DFT results

Calculations on H_i–Zn_Ga in beta-Ga2O3 (charge 0, on the Ga site with 4 O at 1.84 to 1.87 Å, atom: O with 1 H at 1.03 Å, 2 Ga at 1.90 to 2.03 Å and 1 Zn at 2.05 Å, 1.0 Å from the defect) with r²SCAN yield a ground-state Bader charge of O of -1.32 e and a defect-induced change in the Bader charge on oxygen of -0.02 e.
With r2SCAN on r2SCAN+rVV10 geometries, we obtain for an O atom (bonded to 2 Si of the surface) of reacted MoO2Cl2 (split into Cl2HMoO (with H from the slab, on Si) and O (on Si)) on Si(100)-(2×1), with one H on each dimer atom (coverage 0.85 per nm²) (remark: other products may be lower) a ground-state Bader charge of O of -1.64 e, an atoms-in-molecules (AIM) charge on O with the core vacancy present and its charge counted of -0.96 e and an adsorbate Bader electron gain in the core-hole state (overstates charge transfer) of 0.10.
Calculations on a surface O atom (bonded to 2 Hf, and to Zr of the adsorbate; accepting an H bond from O; 0.7 Å below the adsorbate-free surface's top heavy atom) beside reacted ZrCl4 (split into Cl3Zr (on Hf and O) and Cl (on Hf)) on OH-terminated m-HfO2(-111) (terminal OH: 2.3 nm⁻², bridging OH: 2.3 nm⁻²) (coverage 0.76 per nm²) with r2SCAN on r2SCAN+rVV10 geometries (remark: other products may be lower) yield a ground-state Bader charge of O of -1.30 e and an atoms-in-molecules (AIM) charge on O with the core vacancy present and its charge counted of -0.80 e.
With r2SCAN on r2SCAN+rVV10 geometries, we obtain for a surface O atom (bonded to 2 H and Zn; donating 2 H bonds to O; 0.6 Å above the adsorbate-free surface's top heavy atom) beside reacted acetylacetone (enol) (split into C5H7O2 (on Zn) and H (on O)) on hydroxylated (0001) surface of wurtzite ZnO with 5.6 bridging OH groups per nm² (coverage 0.92 per nm²) (remark: the slab has an unscreened polarization field; other products may be lower) a ground-state Bader charge of O of -1.33 e and an atoms-in-molecules (AIM) charge on O with the core vacancy present and its charge counted of -0.85 e.
Calculations on a surface O atom (bonded to 4 In; 1.8 Å below the surface's top heavy atom; one of 12 alike) of bare bixbyite In2O3(111) with r2SCAN on r2SCAN+rVV10 geometries yield a ground-state Bader charge of O of -1.28 e, an atoms-in-molecules (AIM) charge on O with the core vacancy present and its charge counted of -0.82 e and an initial-state O 1s CLS range over like atoms (max − min) of 0.76 eV.
With r²SCAN, we obtain for H_i–N_O in InGaZnO4 (#10) (Ga and Zn ordered in rows, charge 0, on the O site with 2 Ga at 1.90 Å and 2 Zn at 1.99 to 2.34 Å, atom: O with 1 Ga at 1.99 Å and 3 In at 2.19 to 2.28 Å, 2.2 Å from the defect) a ground-state Bader charge of O of -1.30 e and a defect-induced change in the Bader charge on oxygen of 0.00 e.
Calculations on a surface O atom (bonded to 3 Ru, and to Zr of the adsorbate; 0.1 Å above the adsorbate-free surface's top heavy atom) beside intact adsorbed ZrCp(NMe2)3 on O-precovered Ru(0001) (0.25 ML, hcp sites, 2×2) (coverage 0.99 per nm²) with r2SCAN on r2SCAN+rVV10 geometries yield a ground-state Bader charge of O of -1.05 e and an atoms-in-molecules (AIM) charge on O with the core vacancy present and its charge counted of -0.75 e.
With r²SCAN, we obtain for Si_Al–O_N in AlN (charge 0, atom: O with 3 Al at 1.77 to 1.81 Å, part of the defect) a ground-state Bader charge of O of -1.73 e.
With r2SCAN on r2SCAN+rVV10 geometries, we obtain for a surface O atom (bonded to 3 Al; accepting an H bond from O; 2.9 Å below the adsorbate-free surface's top heavy atom) beside reacted SiHCl3 (split into Cl2H2OSi (with OH from the slab, with no bond to the surface) and Cl (on Al)) on a-Al2O3 functionalized with OH at 7.2 groups/nm² (coverage 0.90 per nm²) (remark: one small patch, and a learned potential made the glass; the surface is metastable, as it has a lower form; other products may be lower) a ground-state Bader charge of O of -1.64 e and an atoms-in-molecules (AIM) charge on O with the core vacancy present and its charge counted of -0.94 e.
With r2SCAN on r2SCAN+rVV10 geometries, we obtain for an O atom (bonded to H, and to Ti of the surface) of intact adsorbed OH on clean (100) surface of TiN (coverage 0.86 per nm²) a ground-state Bader charge of O of -1.24 e, an atoms-in-molecules (AIM) charge on O with the core vacancy present and its charge counted of -0.81 e and an adsorbate Bader electron gain in the core-hole state (overstates charge transfer) of 0.45.
With r²SCAN, we obtain for V_O in alpha-SnO (#129) (charge 0, atom: O with 4 Sn at 2.22 to 2.24 Å, 2.7 Å from the defect) (remark: the vacancy's electrons may be shared out unevenly) a ground-state Bader charge of O of -1.32 e and a defect-induced change in the Bader charge on oxygen of 0.00 e.
With r2SCAN on r2SCAN+rVV10 geometries, we obtain for an O atom (in C3H9OSi; bonded to C and Si; accepting an H bond from O) of the adsorbed product of the step O-SiMe3* + H2O2 → O-SiMe2(OMe)* + H2O (earlier: SiMe3(NMe2) binds at O-H and loses NMe2 as HNMe2) on α-cristobalite SiO2(101) with 4.9 single silanols per nm² (coverage 0.61 per nm²) (remark: the product may have lower forms) a ground-state Bader charge of O of -1.38 e, an atoms-in-molecules (AIM) charge on O with the core vacancy present and its charge counted of -0.78 e and an adsorbate Bader electron gain in the core-hole state (overstates charge transfer) of 0.10.
With r²SCAN, we obtain for Si on Y's site next to interstitial O in cubic Y2O3 (Ia-3) (charge +1, on the Y site with 6 O at 2.25 to 2.33 Å, atom: O with 1 O at 1.47 Å, 1 Si at 1.75 Å and 2 Y at 2.62 to 2.82 Å, part of the defect) a ground-state Bader charge of O of -0.88 e and a defect-induced change in the Bader charge on oxygen of 0.59 e.
With r2SCAN on r2SCAN+rVV10 geometries, we obtain for an O atom (in C5MoO5; bonded to C; one of 5 alike) of reacted Mo(CO)6 (split into C5MoO5 (on Ni and Si) and CO (on Ni)) on bare NiSi(010), in the setting Pnma, whose b is the shortest axis (coverage 0.89 per nm²) (remark: the thin slab distorts; the surface is metastable, as it has a lower form; other products may be lower; a charge-transfer final state, so the main line may lie higher) an atoms-in-molecules (AIM) charge on O with the core vacancy present and its charge counted of -0.72 e and an adsorbate Bader electron gain in the core-hole state (overstates charge transfer) of 0.78.
With r²SCAN, we obtain for an O atom (bonded to 3 Ti at 2.21 to 2.28 Å and 2 Zr at 2.23 to 2.24 Å; 2.5 Å from the defect's centre; 1.4 Å outside the electrode's outer plane that the polarization points away from) at an O vacancy (3.8 Å into the orthorhombic Hf0.5Zr0.5O2 from the electrode's outer plane that the polarization points away from) in a stack of TiN(111)/o-Hf0.5Zr0.5O2/TiN(111) heterostructure with extra O at an areal density of 5.6 nm⁻² (remark: one small model of the interface; the oxide has a head-to-head domain wall) a ground-state Bader charge of O of -1.43 e.
With r2SCAN on r2SCAN+rVV10 geometries, we obtain for an O atom (bonded to 3 W of the surface) of adsorbed atomic O on uncovered (110) face of tungsten (coverage 0.88 per nm²) a ground-state Bader charge of O of -1.16 e, an atoms-in-molecules (AIM) charge on O with the core vacancy present and its charge counted of -0.78 e and an adsorbate Bader electron gain in the core-hole state (overstates charge transfer) of 0.63.
Calculations on an O atom (bonded to C; O-C 1.14 Å) of intact adsorbed W(CO)6 on Mo(110), with half a layer of O in threefold hollows (2×1) (coverage 0.89 per nm²) with r2SCAN on r2SCAN+rVV10 geometries (remark: at best metastable, as a reacted form is lower) yield a ground-state Bader charge of O of -1.11 e, an atoms-in-molecules (AIM) charge on O with the core vacancy present and its charge counted of -0.72 e and an adsorbate Bader electron gain in the core-hole state (overstates charge transfer) of 0.83.
With r2SCAN on r2SCAN+rVV10 geometries, we obtain for a surface O atom (bonded to H and Zr; accepting an H bond from N; 0.4 Å above the adsorbate-free surface's top heavy atom) beside intact adsorbed SiMe3(NHSiMe3) on hydroxylated monoclinic ZrO2(-111), with 4.5 bridging OH per nm² (coverage 0.75 per nm²) (remark: a bond of the surface opens) a ground-state Bader charge of O of -1.28 e and an atoms-in-molecules (AIM) charge on O with the core vacancy present and its charge counted of -0.80 e.
Calculations on a single O atom inserted into amorphous Ti37Al27C36 (in one cell, at the most stable site, with nearby atoms Ti 1.96, Ti 1.98, Ti 2.01, Ti 2.04 Å away) with r²SCAN (remark: a most stable site has a host atom moved to another place, and a lower one may have been missed; a learned potential made the glass) yield an O Bader charge of -1.32 e, an estimated oxygen partial volume v_O of 4.2 Å3 and a largest displacement of any host atom (here C) of 2.08 angstrom.
With r2SCAN on r2SCAN+rVV10 geometries, we obtain for an O atom (bonded to C; one of 6 alike) of gaseous hexacarbonylmolybdenum (Mo(CO)6) (isolated molecule) a ground-state Bader charge of O of -1.14 e and an atoms-in-molecules (AIM) charge on O with the core vacancy present and its charge counted of -0.68 e.
With r2SCAN on r2SCAN+rVV10 geometries, we obtain for a surface O atom (bonded to 3 Ge; 1.8 Å below the surface's top heavy atom; one of 12 alike) of fluorinated rutile GeO2(110), with 5.6 terminal F and 5.6 bridging F per nm² a ground-state Bader charge of O of -1.27 e and an atoms-in-molecules (AIM) charge on O with the core vacancy present and its charge counted of -0.77 e.
With r²SCAN, we obtain for O_i in TiSi2 (#63) (most stable site, O next to 2 Si and 2 Ti) a Bader charge on O of -1.71 e and an O Bader volume of 9.9 Å3.
Calculations on a single O atom inserted into amorphous TaC (in one cell, at the highest saddle of the easiest endless path, with nearby atoms Ta 1.89, Ta 2.03, C 2.30 Å away) with r²SCAN (remark: a learned potential made the glass) yield an O Bader charge of -1.18 e, an estimated oxygen partial volume v_O of 13.0 Å3 and a largest displacement of any host atom (here C) of 1.65 angstrom.
Calculations on Zr_Ti in rutile TiO2 (charge 0, atom: O with 2 Ti at 1.93 to 1.95 Å and 1 Zr at 2.07 Å, 2.1 Å from the defect) with r²SCAN yield a ground-state Bader charge of O of -1.21 e and a defect-induced change in the Bader charge on oxygen of -0.04 e.
With r2SCAN on r2SCAN+rVV10 geometries, we obtain for a surface O atom (bonded to 4 La; 0.7 Å below the adsorbate-free surface's top heavy atom) beside reacted MeOH (split into CH3O (on La) and H (on La and O)) on adsorbate-free hexagonal La2O3(0001) (coverage 0.83 per nm²) (remark: other products may be lower; a little less sure, as it converged slowly) an atoms-in-molecules (AIM) charge on O with the core vacancy present and its charge counted of -0.84 e.
With r²SCAN, we obtain for N on O's site in HfZrO4 (Pc) (polar orthorhombic phase, Hf and Zr in alternate (001) planes, charge -1, on the O site with 2 Hf at 2.12 to 2.24 Å and 2 Zr at 2.15 to 2.26 Å, atom: O with 2 Hf at 2.10 to 2.12 Å and 1 Zr at 2.14 Å, 4.2 Å from the defect) a ground-state Bader charge of O of -1.33 e and a defect-induced change in the Bader charge on oxygen of -0.01 e.
With r²SCAN, we obtain for an O atom (bonded to 2 Hf at 2.01 to 2.10 Å and 1 Ta at 2.38 Å; 1.8 Å from the defect's centre; 2.2 Å into the amorphous HfO2 from the electrode's outer plane) at an O vacancy (3.8 Å into the amorphous HfO2 from the electrode's outer plane) in a stack of amorphous HfO2 sandwiched between TaN(001) electrodes with 4.8 additional O atoms/nm² (remark: one small model of the interface; the stack has a lower, rebuilt form) a ground-state Bader charge of O of -1.36 e and an electron gain on the core-hole atom in bands within about 1 eV of the Fermi level of 0.00.
With r2SCAN on r2SCAN+rVV10 geometries, we obtain for an O atom (bonded to C; one of 3 alike) of gaseous tricarbonyl(methylcyclopentadienyl)manganese (Mn(MeCp)(CO)3) (isolated molecule) a ground-state Bader charge of O of -1.17 e and an atoms-in-molecules (AIM) charge on O with the core vacancy present and its charge counted of -0.68 e.
Calculations on O_i–O_N in β-Si3N4 (charge -1, on the N site with 3 Si at 1.73 Å, atom: O with 2 Si at 1.61 to 1.93 Å, part of the defect) with r²SCAN yield a ground-state Bader charge of O of -1.62 e.
With r²SCAN, we obtain for a single O atom inserted into amorphous WSi2 (in one cell, at the highest saddle of the easiest endless path, with nearby atoms Si 1.63, W 2.09, Si 2.14 Å away) (remark: a learned potential made the glass) an O Bader charge of -1.51 e, an estimated oxygen partial volume v_O of 14.8 Å3 and a largest displacement of any host atom (here Si) of 0.75 angstrom.